First-principles data

SiF4 adsorbed on Si(100)-(2×1), with one F on each dimer atom (coverage 0.85 per nm², intact) was studied in rev-vdW-DF2//r²SCAN+rVV10 (remark: not checked against measurements), where its adsorption energy E_ads (negative = exothermic) equals -0.28 eV.

Within rev-vdW-DF2//r²SCAN+rVV10, Si₂H₆ on amorphous SiO₂ with 4.1 OH/nm² (molecular adsorption, coverage 0.69 nm⁻²) (remark: the same calculation in r2SCAN+rVV10 missed its lab check; one small patch, and a learned potential made the glass; the surface is metastable, as it has a lower form) is found to have an adsorption energy E_ads (negative = exothermic) of -0.51 eV.

Within r²SCAN+rVV10, 3-hexyne adsorbed on amorphous HfO2 with 6.7 OH per nm² (molecular adsorption, coverage 0.84 nm⁻²) (remark: not checked against measurements; one small patch, and a learned potential made the glass) is found to have an adsorption energy E_ads (negative = exothermic) of -0.98 eV.